Simulation summary

crystal, space group, system, method, remark, result
Al2Ca3As4, "C2/c, monoclinic", +1.2% biaxial strain in the (010) plane, r²SCAN, -, E(ε) − E(0) 2.365 meV/atom; mean in-plane normal stress in the tension-positive convention 1.261 GPa
Sn2InPtBa, "Imm2, orthorhombic", "+1.6% biaxial strain in the (001) plane, other dimensions held", PET-OMAD-S (machine-learned potential), -, E(ε) − E(0) 5.283 meV/atom; mean in-plane normal stress in the tension-positive convention 1.971 GPa
PbO2, "I4/m, tetragonal", "-4.5% uniaxial strain along [110], other dimensions held", CHGNet 0.3.0 (machine-learned potential), -, "E(ε) − E(0) 7.193 meV/atom; uniaxial stress (+ tensile, − compressive) -2.801 GPa"
Lu, "P63/mmc, hexagonal", +3% biaxial strain in the (11-20) plane, PET-OMat-S (machine-learned potential), -, E(ε) − E(0) 13.47 meV/atom; mean in-plane normal stress in the tension-positive convention 2.442 GPa
Pb3O4, "Pbam, orthorhombic", +4.5% uniaxial strain along [010], PET-OMat-S (machine-learned potential), -, "E(ε) − E(0) 6.439 meV/atom; uniaxial stress (+ tensile, − compressive) 2.389 GPa"
Al3InP4, "P3m1, trigonal", +2.25% shear strain between [0001] and [1-100], r²SCAN, -, E(ε) − E(0) 1.260 meV/atom; τ 0.824 GPa
Mg2CaP2, "P-3m1, trigonal", -3.6% uniaxial strain along [0001], PET-OMat-S (machine-learned potential), -, "E(ε) − E(0) 7.570 meV/atom; uniaxial stress (+ tensile, − compressive) -3.020 GPa"
3R-WS2, "R3m, rhombohedral", +4.5% shear strain between [1-100] and [11-20], rev-vdW-DF2, -, E(ε) − E(0) 10.77 meV/atom; τ 4.258 GPa
1T-PtS2, -, +3.38% shear strain between [1-100] and [0001], DFT-LDA, doubtful: it relaxed to a cell whose proportions differ from the given one's by over 8%, E(ε) − E(0) 3.185 meV/atom; τ 1.777 GPa
kesterite SnZnCu2Se4, -, "-3% uniaxial strain along [001], other dimensions held", r²SCAN, -, "E(ε) − E(0) 5.709 meV/atom; uniaxial stress (+ tensile, − compressive) -2.692 GPa"
Ge2Si, "Imm2, orthorhombic", -1.5% uniaxial strain along [001], optB88-vdW, -, "E(ε) − E(0) 1.526 meV/atom; uniaxial stress (+ tensile, − compressive) -1.402 GPa"
wurtzite CdO, "P63mc, hexagonal", -1% uniaxial strain along [1-100], MACE-MPA-0 (machine-learned potential), -, "E(ε) − E(0) 0.277 meV/atom; uniaxial stress (+ tensile, − compressive) -0.516 GPa"